2H-SiC [P6₃mc] (12 GPa, wurtzite starting geometry) was studied in PW91 (remark: doubtful: it includes the strain energy of another functional's geometry), where its enthalpy relative to the P63mc (form 1) structure equals 4.07 meV/atom.